DFT results

## V2N (space group P-31m), Ga on N's site, the lowest of the inequivalent sites
DFT-r2SCAN results
Ga Bader charge: -1.15 e
local magnetic moment on Ga: 0 μB
relaxation volume ΔV<sub>rel</sub>: 15.4 Å^3
shortest Ga-V interatomic distance: 2.29 Å
shortest Ga-N interatomic distance: 2.90 Å

## OH-terminated α-cristobalite SiO<sub>2</sub>(101) bearing 4.9 single Si–OH groups per square nanometer, Ga atom (bonded to O and 2 C, and to O of the surface) of intact adsorbed GaMe2(OiPr), surface concentration Γ = 0.61 nm⁻²
r2SCAN on r2SCAN+rVV10 geometries results
ground-state Bader charge of Ga: 1.46 e
Ga Bader charge (core-hole state, incl. hole charge): 1.77 e
adsorbate Bader electron gain in the core-hole state (overstates charge transfer): 0.12

## bare β-Ga2O3(010), surface Ga atom (bonded to 3 O, and to I of the adsorbate; 0.2 Å above the adsorbate-free surface's top heavy atom) beside reacted SiH2I2 (split into SiH2 (on O) and 2 × I (on Ga)), coverage 0.73 per nm²
r2SCAN on r2SCAN+rVV10 geometries results
remark: the surface is metastable, as it has a lower form; other products may be lower
ground-state Bader charge of Ga: 1.65 e
Ga Bader charge (core-hole state, incl. hole charge): 1.90 e

## MoN (space group Pnma), gallium dopant on a molybdenum site
DFT-r2SCAN results
Ga Bader charge: 1.66 e
local magnetic moment on Ga: 0 μB
relaxation volume ΔV<sub>rel</sub>: -0.5 Å^3
shortest Ga-N interatomic distance: 2.08 Å

## wurtzite GaN (space group P63mc), As on N's site next to interstitial Be, charge +2
DFT-r2SCAN results
net atomic charge from Bader analysis for one Ga atom 3.1 Å from the center of the defect: 1.43 e
Bader charge on a single Ga atom at 3.5 Å from the defect centre, the lower of 2 distinct values there: 1.45 e
mean Bader charge on the 2 Ga atoms in the higher-valued of 2 groups at 3.5 Å from the defect centre: 1.59 e
net atomic charge from Bader analysis for one N atom 4.2 Å from the center of the defect: -1.60 e

## clean (110)-oriented GaAs surface, surface Ga atom (bonded to 3 As, and to N of the adsorbate; 0.4 Å below the adsorbate-free surface's top heavy atom) beside intact adsorbed NH3, surface concentration Γ = 0.74 nm⁻²
r2SCAN on r2SCAN+rVV10 geometries results
ground-state Bader charge of Ga: 0.84 e
Ga Bader charge (core-hole state, incl. hole charge): 0.80 e

## an extra Ga atom in amorphous Al3O3N, charge +2, mean over cells' lowest sites
DFT-r2SCAN results
remark: a learned potential made the glass
net Bader charge of Ga: 1.27 e
total spin magnetic moment: 1 μB

## 4H-SiC, complex of a carbon vacancy and a gallium dopant on a silicon site, 4H polytype, charge +1, on the C site with 4 Si at 1.89 Å and the Si site with 4 C at 1.89 to 1.90 Å, atom: Ga with 3 C at 1.97 Å, part of the defect
DFT-r2SCAN results
remark: the vacancy's electrons may be shared out unevenly
ground-state Bader charge of Ga: 1.06 e